Computed values

When a full inhibitor layer of aniline (bound by aniline → C6H6N* + ½ H2) on clean Cu(111) surface (1.48 nm² supercell, coverage of 5.4 molecules/nm²) is calculated with r2SCAN+rVV10 (remark: the full layer is unfavourable at 200 °C and 100 Pa), the diameter of the largest gap after removing the most weakly bound molecule is 1.8 Å, the van der Waals surface coverage is 1, the D_max of the openings in the layer is 0.1 Å and the average adsorbate height above the surface (to the top atom of each molecule) is 6.4 Å. When [Ce(C3H3O4)(OH)(H2O)6]²⁺(aq) (square antiprismatic, singlet, ligand bound by 1 carboxyl O, protonated at carboxyl O; ligand, in any protonation state: malonate) is calculated with ωB97M-V/SMD//B3LYP-D4 with no outer waters, the HOMO level is -10.827 eV, the LUMO level (possibly a diffuse orbital) is -2.040 eV, the continuum solvation energy is -973.4 kJ mol⁻¹ and the μ about the COM is 19.60 D. We ran r2SCAN on O vacancy decorated with 2 H atoms near the amorphous Al2O3/amorphous InGa3Zn2O8 interface (distance from interface 1 into the amorphous Al2O3: 0.7 Å) (remark: one site in one model; the passivant doesn't stay bonded at the defect; this method missed its lab check) and found that its O–H separation at charge state +4 is 0.970 Å, its O-H stretch harmonic vibrational frequency in the +4 charge state is 3618 cm-1, its anharmonically corrected O-H stretching frequency, q = +4 is 3399 cm-1, its harmonic O–deuterium stretch wavenumber, q = +4 is 2634 cm-1 and its O-D stretch frequency including anharmonicity, defect charge +4 is 2517 cm-1. When Pbcn-Hf0.5Zr0.5O2 containing 12.5 at.% Nb (cation basis) and 6.25 at.% N (anion basis) (fully relaxed, single Hf14Zr14Nb4O60N4 SQS) is calculated with r2SCAN (remark: not checked against measurements), the shortest edge length of the pseudo-cubic unit cell is 4.928 Å, the length of the middle pseudocubic axis is 5.206 Å and the largest of the three pseudocubic cell lengths is 5.734 Å. When the gas-phase reaction [AlH2(NMe2)]2 → 2 AlH2(NMe2) is calculated with a collision-limit estimate on PBE0-D3(BJ) (remark: not checked against measurements), the log10 of an upper bound on the high-pressure rate constant in s⁻¹ at 200 °C is -5.8, the log10 of an upper bound on the high-pressure rate constant in s⁻¹ at 300 °C is -1.4 and the log10 of an upper bound on the high-pressure rate constant in s⁻¹ at 400 °C is 1.6. When STHs (O-O peroxide defect, q = +2) in a-Ga-Zn-O (Ga/Zn = 1/2) (within a few Å of an O atom contributing to the VBM, initially threefold coordinated by Zn (1.81, 1.89, 1.89 Å), electron chemical potential at the CBM, perfect film as reference) is calculated with HSE06 (relaxed in HSE06) (remark: a learned potential made the glass; not checked against measurements, and a related check on crystals missed; one site in one model), the E^f (q = +2) is 4.04 eV. We ran HSE06 on r2SCAN+rVV10 geometries on a 180° domain wall on the (010) plane of Pca2_1 ZrO2 (tetragonal pattern preserved, polar layers shifted by one half of the cell, strained -2% biaxially across the polar axis) (remark: not checked against measurements) and found that its γDW is 280 mJ/m² and its coherent domain-wall motion barrier per step, with O kept in its cation tetrahedron is 30.3 mJ/m². We ran transition-state theory on HSE06-D3(BJ)//r2SCAN+rVV10 on the reaction PH2(tBu) → PH2* + tBu* (PH2(tBu) = (tert-butyl)phosphine) on bare Si(100), with buckled dimers (p(2×2)) (1.18 nm² cell, gas at 10 Pa) (remark: r2SCAN+rVV10 missed its lab check on sticking probabilities; a higher saddle may lie on the way; a lower path may exist; with estimated vibrations) and found that its log10 of the site-normalised net rate (s⁻¹) at 150 °C, parallel reactions not considered is -7.9, its log10 of the site-normalised net rate (s⁻¹) at 250 °C, parallel reactions not considered is -3.9, its log10 of the site-normalised net rate (s⁻¹) at 350 °C, parallel reactions not considered is -1.2 and its log10 of the site-normalised net rate (s⁻¹) at 450 °C, parallel reactions not considered is 0.5.